Calculated properties

α-quartz SiO2 (space group P3221), Cr on Si's site, charge -2, spin 2, about C2 symmetry, nucleus: O with 1 Si at 1.56 Å and 1 Cr at 1.98 Å, 1.98 Å from the atom with the most spin, mean of 2 alike | HSE06 | principal component of A(¹⁷O) with the smallest absolute value: 0.62 MHz | principal component of A(¹⁷O) with the second-largest magnitude: 2.27 MHz | ¹⁷O HFC principal value Aii (greatest in magnitude): 4.04 MHz | core-polarization contribution to the ¹⁷O isotropic hyperfine coupling constant: 0.96 MHz
4H-SiC, platinum substituting for silicon (Pt_Si), at a hexagonal (h) Si lattice site, total spin moment 0 μB in the +2 charge state and 1 μB in the +1 charge state | HISS (remark: such barriers missed their lab check, and real ones can be far lower) | classical hole-capture energy barrier from the crossing of the configuration-coordinate curves, initial charge +1: 0.15 eV | Marcus hole-capture barrier, q = +1: 0.12 eV
diamond cubic Si (space group Fd-3m), interstitial boron atom (B_i), charge -1, C1 but nearly Cs symmetry, atom: the defect's B, with 4 Si as neighbours | r²SCAN | on-site IFC along the stiffest principal axis (rest of the lattice fixed): 23.0 eV/Å² | on-site force constant along the intermediate principal axis (all other atoms fixed): 10.4 eV/Å² | on-site IFC (softest axis, other atoms fixed): 7.30 eV/Å²
the aqueous cleavage of the Zn-O bond of Zn(OH)(H2O)2-OZn(OH)(H2O)2 (a cluster model of an oxide of In, Ga, Zn or Sn, such as IGZO or ITO) by HCl, 3 further explicit waters, etchant at 1 mol/L, its parts already together, a path on which the metal first binds the new group | PBE0-D3(BJ)/SMD//B3LYP-D4 (remark: this method missed its lab check; includes the metal's uptake of water; the metal may hold too few waters; forms with a further bridge, which can be much lower, were left out) | G(reactant complex) − G(separated reactants) at 25 °C: -69.0 kJ/mol | Gibbs free energy of the first transition state (Zn-Cl bond formation and Zn-O bond cleavage) relative to the separated reactants at 25 °C: -54.3 kJ/mol | relative Gibbs energy ΔG of the intermediate (bond uncleaved, incoming non-water group bound to the metal, 25 °C, separated reactants as zero): -94.0 kJ/mol | Gibbs energy of the second transition state relative to the separated reactants (Zn-O forms and Zn-O breaks, 25 °C): -47.3 kJ/mol | Gibbs free energy of the product complex relative to the separated reactants at 25 °C: -78.4 kJ/mol
In-Ga-Zn oxide (amorphous, 3:2:1 metal atomic ratio), 12 Zn atoms, defect-free quenched configuration #2 | HSE06 on r2SCAN geometries (remark: such values missed their lab check; a learned potential made the glass) | mean absolute ⁶⁷Zn quadrupolar coupling constant C_Q over all sites: 22.2 MHz | mean abs(C_Q) of ⁶⁷Zn (8 sites, Zn–O CN = 4): 23.0 MHz | mean abs(C_Q) of ⁶⁷Zn (4 sites, Zn–O CN = 5): 20.5 MHz
ZnMe2 adsorbed on Si0.5Ge0.5(100)-(2×1), with one H on each dimer atom, molecularly adsorbed at 0.82 per nm² | RPBE-D3//r2SCAN+rVV10 (remark: not checked against measurements; one random arrangement of the alloy; at best metastable, as a reacted form is lower in r2SCAN+rVV10) | energy of adsorption, negative when adsorption is favorable: -0.42 eV
bare monoclinic WO3(001) substrate, ordered monolayer of the phosphonic acid C18H39O3P (R-PO(OH)2 → RPO3H* + H*, R = octadecyl, H* on a surface anion), coverage 1.84 molecules nm⁻², 1 per surface cell | rev-vdW-DF2 (remark: protons moved, so the layer isn't quite the equation's product) | number of gauche defects in the tails: 0 per cell | mean count of surface attachment bonds: 1 per molecule | adsorbate–surface O–W bond length: 2.12 Å
CuAu-type InGaAs2, interstitial nickel atom (Ni_i), ordered alloy, lowest-energy configuration along the migration path | r²SCAN (remark: a rival form or path lies close; not checked against measurements) | algebraically smallest eigenvalue of Pij, the elastic dipole tensor, in the 0 charge state (positive if the crystal expands): 0.0 eV | second-largest principal component of the elastic dipole tensor for charge state 0 (positive if the defect expands the lattice): 3.0 eV | highest principal component of the elastic dipole tensor, P_max (charge state 0, positive for expansion of the host): 5.6 eV
In substituted at the Ti position in non-crystalline Ti42C17N41, averaged over sites | RPBE on r2SCAN geometries (remark: not checked against measurements; a learned potential made the glass; some hops differ from the host atom's; sites were chosen for an easy hop of the host's atom) | binding energy to a neighboring Ti vacancy (positive = attractive): 0.73 eV
single indium atom substituted into the ruthenium lattice 4.2 Å beneath the (0001) face | RPBE on rescaled rev-vdW-DF2 geometries (remark: the same calculation in rev-vdW-DF2 missed its lab check on pure metals) | substitution energy E_sub with InH3 gas minus 3/2 H2 as the In reservoir and solid Ru as the Ru reservoir: -0.60 eV
the gas-phase protolysis MoO2Cl2 + HN(CH3)2 → MoO2(N(CH3)2)Cl + HCl | ωB97M-V//ωB97X-D3(BJ) (remark: this method missed its lab check on transition metals' reaction enthalpies) | ΔrH(298 K): 8.5 kJ/mol | reaction free energy ΔG at 100 °C and 1 bar: 16.0 kJ/mol | reaction free energy ΔG at 200 °C and 1 bar: 18.2 kJ/mol | reaction free energy ΔG at 300 °C and 1 bar: 20.2 kJ/mol | reaction free energy ΔG at 400 °C and 1 bar: 22.2 kJ/mol
HF adsorbate on NH2/NH-terminated β-Si3N4(0001) (6.0 NH2 nm⁻², 6.0 NH nm⁻²), molecularly adsorbed at 0.67 per nm² | r2SCAN+rVV10 | surface deformation energy: 0.24 eV | distortion energy of the adsorbate, E_dist,ads: 0.25 eV | adsorbate-surface interaction energy E_int at the adsorbed geometry: -1.29 eV | nonlocal correlation contribution to the adsorption energy (dispersion): -0.06 eV | ΔZPE of adsorption: 0.06 eV | top harmonic vibrational wavenumber of the adsorbate: 2173 cm-1
SiH3I(ads) → SiH2I(ads) + H(ads) on the Cu(111) surface | harmonic transition-state theory on rev-vdW-DF2 (remark: this method missed its lab check on barriers) | log10 of the forward rate coefficient in s⁻¹ at 200 °C: 13.0 | log10 of the forward rate coefficient in s⁻¹ at 300 °C: 13.1 | log10 of the forward rate coefficient in s⁻¹ at 400 °C: 13.1 | lg(k_rev/s⁻¹) at 300 °C, site-normalised, unit coverages: 6.5 | log10 of the reactive uptake coefficient per gas-surface collision at T = 300 °C: 0.0
an N dangling bond (backed by three Ga) near the interface of Si3N4 on the polar faces of GaN, 0.8 Å into the GaN from interface 2, the N face, (000-1), of GaN against Si3N4, total charge 0, reaction: N-H + H′2 → N-H′ + HH′ | r2SCAN+rVV10 (remark: one path at one site in one model; an end point may not be fully relaxed; more than one step, with one saddle converged; the path dips below its start; not checked against measurements) | forward activation energy: 0.78 eV
aqueous cleavage of the Si-O bond of Si(CH3)2-O in the ring Si(CH3)2O(SiH2O)2 (a cluster model of a low-k organosilicate) by F⁻, 3 additional explicit water molecules, 1 M etchant, associative mechanism | r2SCAN-D4/SMD//B3LYP-D4 (remark: this method missed its lab check; the change with temperature is unreliable) | log10 of the pseudo-first-order Eyring rate constant per bond in s⁻¹ at 80 °C and 1 mol/L etchant: 1.9
amorphous gallium zinc oxide with an atomic Ga:Zn ratio of 5:1, O atom (bonded to 3 Ga at 1.82 to 2.22 Å), defect-free quenched configuration #1 | LAK on r2SCAN geometries (remark: such values missed their lab check; a learned potential made the glass) | ¹⁷O NMR quadrupolar coupling parameter C_Q: 4.99 MHz
tetragonal (P42/nmc) phase of Hf0.5Zr0.5O2 doped with Sc on 12.5% of cation sites, with 3.12% of the O sites vacant for charge compensation, no applied stress, one SQS realization with cell contents Hf14Zr14Sc4O62 | HSE06 on r2SCAN+rVV10 geometries (remark: not checked against measurements) | calculated E_gap (counting any defect levels): 5.72 eV
Mo-substitutional Pd in freestanding ML 2H-MoTe2 | HSE06 (remark: such values missed their lab check) | (+2/+1) thermodynamic transition level above the valence band edge: -0.28 eV | (+2/+1) thermodynamic transition level below the conduction band edge: 1.85 eV | ε(+2/+1) vs. vacuum: -5.50 eV | (+1/0) thermodynamic transition level above the valence band edge: 0.29 eV | (+1/0) thermodynamic transition level below the conduction band edge: 1.28 eV | ε(+1/0) vs. vacuum: -4.93 eV
gaseous Hf(NH2)(NMe2), name: amido(dimethylamido)hafnium | ωB97M-V//ωB97X-D3(BJ) (remark: not checked against measurements) | vertical IE: 6.33 eV | IP_ad: 6.12 eV
surface-fluorinated bixbyite Y2O3(111) (F coverage: 3.1 atoms/nm²), reaction Y* + F* + HCl(g) → YCl* + HF(g) at a top Y atom (originally bonded to 3 O and 3 F), in-plane supercell area: 1.94 nm2 | rev-vdW-DF2//r2SCAN+rVV10 (remark: not checked against measurements) | reaction energy of the ligand's uptake: 0.04 eV
reaction SiH3I(g) → SiH2I(g) + H(g) | r2SCAN-D4//ωB97X-D3(BJ) (remark: not checked against measurements) | bond strength (BDE, 0 K): 3.60 eV
Sn-substituted Pbca Hf0.5Zr0.5O2 (antipolar orthorhombic), Sn/(all cations) = 37.5%, no applied stress, one SQS realization with cell contents Sn12Hf10Zr10O64 | HSE06 on r2SCAN+rVV10 geometries (remark: not checked against measurements) | calculated E_gap (counting any defect levels): 4.57 eV
Ta4N3 (space group I4/mmm), vacancy-mediated migration of molybdenum, alloy with ordered site occupancy, diffusing atom at a Ta lattice site, forming a pair with a missing Ta atom | HSE06 on r2SCAN geometries (remark: not checked against measurements; a hybrid on so coarse a k-mesh is unreliable in a metal; activation energies built on it missed their lab check) | migration energy in the (001) plane: 4.81 eV
reaction AlH(N(CH3)2)2* → Al(N(CH3)2)2* + H* on Al-terminated RuAl(100) | rev-vdW-DF2 | TS Al···H distance (bond cleavage): 3.42 Å | ν_imag of the transition state (magnitude, slab frozen): 232 cm-1 | q_Bader(ads) at the TS: -0.99 e | zero-point energy contribution to the forward activation barrier: -0.10 eV